First-principles data

r²SCAN+rVV10 gives a substrate-free Hf0.5Zr0.5O2 film with a thickness of 8 cation layers, cut parallel to the (101) plane of the polar Pca21 crystal (spontaneous polarization along c, Hf/Zr/Hf/Zr plane sequence, top and bottom surfaces each with 1 NH3 added per 37 Å²) (remark: not checked against measurements; includes the effect of the field from its faces' net charge; the bare film is only metastable; it may have no barrier to the lower form; only metastable) an E_ads per NH3 on the clean slab (negative if exothermic) of -1.753 eV.
r²SCAN+rVV10 gives a T-phase (P42/nmc) ZrO2 (110) film with 6 layers of metal ions and vacuum on both sides (indexed with a = 3.6 Å, b = 3.6 Å, c = 5.2 Å, coverage of 3 H2O per 26 Å² on each surface) (remark: this method missed its lab check; the bare film is only metastable) an E_ads per H2O on the clean slab (negative if exothermic) of -1.510 eV.